## LaCu₂Sn (Pmmn, no. 59), 119Sn Mössbauer spectroscopy
r2SCAN meta-GGA results
tin isomer shift referenced to SnO₂ or CaSnO₃: 1.61 mm/s
quadrupole splitting (QS) at the Sn site: -0.21 mm/s
EFG tensor eigenvalue V_zz for Sn: 2.53 ×10²¹ V/m²
EFG asymmetry parameter η at the Sn site: 0.34

## YRe₄Si₂ (P4₂/mnm, no. 136)
r2SCAN meta-GGA results
ε′(633 nm): 12
ε_2 at 633 nm: 20

## Mg5Hg3 (P63/mcm)
r2SCAN meta-GGA results
occupation n_5d per Hg atom: 9.9
DOS-weighted average of E − E_F over occupied Hg 5d states: -8.09 eV

## Zr₃CN₂ (P3̄m1, no. 164)
r2SCAN meta-GGA results
Zr 4d PDOS at E_F (states/eV/Zr atom): 0.46
C 2p PDOS at E_F (states/eV/C atom): 0.13
N 2p PDOS at E_F (states/eV/N atom): 0.11

## KNi₂In₉ (P6/mmm, no. 191)
r2SCAN meta-GGA results
remark: metallic, and in good metals electrons carry most of the heat
bulk modulus divided by modulus of rigidity: 2.06
longitudinal elastic wave velocity (v_l): 3.49 km s⁻¹
shear-wave speed c_s: 1.90 km s⁻¹
average speed of sound: 2.12 km s⁻¹
Debye temperature θ_D: 219 K
amorphous limit of the lattice thermal conductivity: 0.49 W/(m K)

## ZrMn2SiC (Cmcm)
r2SCAN meta-GGA results
net magnetic moment μ: 0.0 μB per atom

## Sr₂CeMnO₆ (P2₁/c, no. 14)
r²SCAN+U results
⟨V_Bader⟩(Sr): 16.4 Å³
⟨V_Bader⟩(Ce): 14.8 Å³
⟨V_Bader⟩(Mn): 6.7 Å³
⟨V_Bader⟩(O): 13.3 Å³

## BaLaMnH₆ (F4̄3m, no. 216)
r2SCAN meta-GGA results
occupation n_5p per Ba atom: 5.9
occupied Ba 5p band centre relative to the VBM: -13.09 eV
occupation n_5d per La atom: 1.8
occupied La 5d band centre relative to the VBM: -3.50 eV
occupation n_4f per La atom: 0.2
occupied La 4f band centre relative to the VBM: -2.21 eV

## Er5Ru2O12 (C2/m)
r²SCAN shifted to the HSE06 gap results
n (E ∥ c, λ = 589 nm): 2.19
refractive index at 589 nm normal to the bc plane: 2.45
refractive index n along [010] at λ = 589 nm: 2.75

## C₄H₆CuN₃ (I4̄2d, no. 122)
r²SCAN + spin-orbit coupling results
valence-band spin-splitting energy: 0.00 meV
magnitude of the conduction-band spin splitting: 0.00 meV

## WFe₂Ni₉ (P4/mmm, no. 123)
r2SCAN meta-GGA results
ΔH_f: -0.1 eV/atom

## Ta3RhAl2C (Fd-3m)
r2SCAN meta-GGA results
plasma frequency: 2.62 eV
√⟨v_F²⟩: 3.45 ×10⁵ m/s
bulk resistivity × electron mean free path: 27.2 ×10⁻¹⁶ Ω m²

## ScRh₃ (P6₃/mmc, no. 194)
r2SCAN meta-GGA results
Sc 3d PDOS at E_F (states/eV/Sc atom): 0.26
Rh 4d PDOS at E_F (states/eV/Rh atom): 0.60

## HgCrNpO₆ (C2/c, no. 15)
r2SCAN meta-GGA results
CBM effective mass: 2.60 m₀

## KSbCl₆ (C2/c, no. 15)
r²SCAN+rVV10 shifted to the HSE06 gap results
refractive index at 589 nm at 4° to the c axis: 1.81
refractive index n along [010] at λ = 589 nm: 1.83
refractive index at 589 nm nearly parallel to a*: 1.83

## Ni2ZnGe2 (P-3m1)
r2SCAN meta-GGA results
compression modulus: 138 GPa